First-principles data

Sb2SSe2, sheet, two layers, parallel, Se over Se by r2SCAN+D3(BJ) -> interlayer binding energy of the bilayer 0.199 J/m^2
BSe, nanosheet, 180°-twisted bilayer with Se in the hollow position by PET-OMAD-S+D3(BJ) (machine-learned potential) -> interlayer binding energy of the bilayer 0.506 J/m^2
Sc₂Se₃, nanosheet, 2L, θ = 180°, Se aligned over a deeper Se atom by r2SCAN+D3(BJ) (remark: doubtful: two programs disagree under rev-vdW-DF2) -> interlayer binding energy of the bilayer 0.306 J/m^2
CaTlSCl, nanosheet, bilayer, 0° twist, Tl atop Cl by r2SCAN+rVV10 -> interlayer binding energy of the bilayer 0.110 J/m^2